DFT results

DFT-r2SCAN gives hexagonal Y-Mg-Al compound Y5MgAl3 (P63/mcm, No. 193) an E_f of -0.3 eV atom⁻¹.
r2SCAN+U predicts that orthorhombic V2SiO4 (Pnma, No. 62) has an E_f of -2.6 eV atom⁻¹.
DFT-r2SCAN predicts that orthorhombic Sr4SiTeSe (I212121, No. 24) has an E_f of -1.4 eV atom⁻¹.
DFT-r2SCAN gives monoclinic Ta-W compound TaW3 (C2/m, No. 12) an E_f of -0.1 eV atom⁻¹.
r2SCAN+rVV10 predicts that triclinic yttrium metaborate (P-1, No. 2) has an E_f of -3.0 eV atom⁻¹.
r2SCAN+rVV10 gives orthorhombic titanium sulfide (Ti20S21) (Imm2, No. 44) an E_f of -1.7 eV atom⁻¹.
r2SCANh gives inverse spinel magnesium gallium oxide (P4122, No. 91) an E_f of -2.4 eV atom⁻¹.
DFT-HSE06 predicts that triclinic Bi4(TeO3)4ICl3 (P1, No. 1) has an E_f of -1.0 eV atom⁻¹.
DFT-r2SCAN gives FeB-type zirconium monogermanide an E_f of -0.9 eV atom⁻¹.
DFT-r2SCAN predicts that rhombohedral LiAsTeO6 (R3, No. 146) has an E_f of -1.3 eV atom⁻¹.
DFT-r2SCAN gives orthorhombic Sr-Pt-Al compound Sr2Pt2Al (Ibam, No. 72) an E_f of -0.9 eV atom⁻¹.
DFT-r2SCAN predicts that cubic AgAsO3 (Fd-3m, No. 227) has an E_f of -0.9 eV atom⁻¹.